With r2SCAN+U, we obtain for monoclinic Ca3LaFe4O12 (Pm) a DOS at E_F of 0.032 per eV per atom.
Calculations on hexagonal Zr5Au3B (P6_3/mcm) with r²SCAN yield a 4d-projected local density of states at the Fermi level per eV per zirconium atom of 1.13, a 5d-projected local density of states at the Fermi level per eV per gold atom of 0.17 and a 2p-projected local density of states at the Fermi level per eV per boron atom of 0.13.
With r²SCAN, we obtain for PrPd2Ge (Pnma) an ε″ (interband, 3 eV) of 13 and an ε″ (interband, 5 eV) of 7.4.
Calculations on trigonal YPt2CuSi2 (P-3m1) with r²SCAN yield a 4d-projected local density of states at the Fermi level per eV per yttrium atom of 0.78, a 5d-projected local density of states at the Fermi level per eV per platinum atom of 0.32, a 3d-projected local density of states at the Fermi level per eV per copper atom of 0.17 and a 3p-projected local density of states at the Fermi level per eV per silicon atom of 0.42.
Calculations on SrCa2CoF8 (P2/m) with r2SCAN+U yield a magnetization M of 0.00 μB/atom.
With r²SCAN, we obtain for hexagonal La2Pd2GeAs (P-6m2) a La 5d orbital occupancy per atom of 1.9, a DOS-weighted average of E − E_F over occupied La 5d states of -2.36 eV, a La 4f orbital occupancy per atom of 0.2, a DOS-weighted average of E − E_F over occupied La 4f states of -1.56 eV, a Pd 4d orbital occupancy per atom of 9.2 and a DOS-weighted average of E − E_F over occupied Pd 4d states of -3.10 eV.
Calculations on FeCo4Pt3 (Immm) with HSE06 yield a theoretical E_g of 0.00 eV.
Calculations on triclinic SrCuHg2F8 (P-1) with r2SCAN+U yield a magnitude of C_Q(Cu) of 90.1 MHz and a highest pure quadrupole resonance frequency of copper of 45.2 MHz.
With r²SCAN, we obtain for hexagonal Ba2Zn2SnSi (P-6m2) a lightness (L*) of 68, an a* value of 8, a b* value of 1 and a C* of 8.
Calculations on triclinic Mn3GeS7 (P1) with r2SCAN+rVV10 yield a shear modulus G of 18.0 GPa, an E-modulus of 45.1 GPa, a Poisson ratio (ν) of 0.25, a mass density of 3.38 g/cm^3, a B of 22.9 GPa and a universal anisotropy index A^U of 6.3.
With r²SCAN, we obtain for orthorhombic LaPtAl (Pnma) a DOS at E_F of 0.42 per eV per atom.
With r²SCAN, we obtain for tetragonal AgSe3 (I4/mmm) an Ag 4d orbital occupancy per atom of 9.7, a DOS-weighted average of E − E_F over occupied Ag 4d states of -4.04 eV, a Se 4p orbital occupancy per atom of 4.2 and a DOS-weighted average of E − E_F over occupied Se 4p states of -3.61 eV.
Calculations on rhombohedral Eu6SeO12 (R-3) with r²SCAN yield a m*_DOS (electrons) of 5.0 m₀, a N_C (300 K) of 2.8e+20 cm^-3, a CB1–CB2 separation within the CBM spin channel of 0.02 eV, a separation between E_c↑ and E_c↓ of 1.67 eV, a hole mass of 7.9 m₀ and a hole DOS effective mass of 8.1 m₀.
With r²SCAN, we obtain for tetragonal EuPtAs (I4_1md) a C11 of 130 GPa, a C12 of 63.0 GPa, a C13 of 79.5 GPa, a C33 of 189 GPa, a C44 of 34.9 GPa and a C66 of 36.9 GPa.
With r2SCAN+rVV10 shifted to the HSE06 gap, we obtain for triclinic Na2CuHgCl6 (P1) a long-wavelength refractive index of 1.84, a high-frequency relative permittivity of 3.39, a 589 nm refractive index of 1.92, a birefringence Δn at long wavelengths of 0.111, a birefringence at 589 nm of 0.145 and a lowest photon energy with direct absorption coefficient α_dir ≥ 1 μm⁻¹ of 2.74 eV.
With r2SCAN shifted to the HSE06 gap, we obtain for NaAgBi2S4 (I-4m2) an index of refraction at 589 nm for light polarized perpendicular to the c-axis of 4.46 and a refractive index n in the crystallographic c direction at λ = 589 nm of 3.75.
Calculations on triclinic RbTi2Br8 (P-1) with HSE06 yield a theoretical min. direct gap of 0.45 eV.
With r²SCAN, we obtain for tetragonal CrMn2Fe (P4/mmm) a Cr 3d orbital occupancy per atom of 5.0, a DOS-weighted average of E − E_F over occupied Cr 3d states of -2.88 eV, a Mn 3d orbital occupancy per atom of 5.7, a DOS-weighted average of E − E_F over occupied Mn 3d states of -2.74 eV, a Fe 3d orbital occupancy per atom of 7.0 and a DOS-weighted average of E − E_F over occupied Fe 3d states of -1.51 eV.
Calculations on orthorhombic Sc11Ga4Al9 (Cmmm) with r²SCAN yield a Sc 3d orbital occupancy per atom of 2.0, a DOS-weighted average of E − E_F over occupied Sc 3d states of -1.82 eV, a Ga 4s orbital occupancy per atom of 1.1, a DOS-weighted average of E − E_F over occupied Ga 4s states of -7.03 eV, a Ga 4p orbital occupancy per atom of 2.4 and a DOS-weighted average of E − E_F over occupied Ga 4p states of -2.94 eV.
Calculations on tetragonal Ni9Ga2Ge (P4/mmm) with r²SCAN yield a C11 of 297 GPa, a C12 of 162 GPa, a C13 of 162 GPa, a C33 of 296 GPa, a C44 of 130 GPa and a C66 of 131 GPa.
Calculations on orthorhombic CaCuScS3 (Pnma) with r²SCAN yield a Cu 3d orbital occupancy per atom of 9.7, an occupied Cu 3d band center relative to the valence band maximum of -2.30 eV, a Sc 3d orbital occupancy per atom of 1.7, a S 3p orbital occupancy per atom of 5.0 and an occupied S 3p band center relative to the valence band maximum of -3.30 eV.
With r²SCAN, we obtain for rhombohedral La2Ni16Cu (R3m) a C11 of 257 GPa, a C12 of 110 GPa, a C13 of 95.4 GPa, a C33 of 281 GPa, a C44 of 64.3 GPa and a C14 of -3.6 GPa.
Calculations on monoclinic TiPd8Sb2 (C2/m) with r²SCAN yield a Ti 3d orbital occupancy per atom of 2.6, a DOS-weighted average of E − E_F over occupied Ti 3d states of -2.49 eV, a Pd 4d orbital occupancy per atom of 9.3, a DOS-weighted average of E − E_F over occupied Pd 4d states of -3.04 eV, a Sb 5s orbital occupancy per atom of 1.6 and a DOS-weighted average of E − E_F over occupied Sb 5s states of -10.02 eV.
With r²SCAN, we obtain for Cs3K2TlF6 (C2/m) an effective mass of electrons of 0.91 m₀.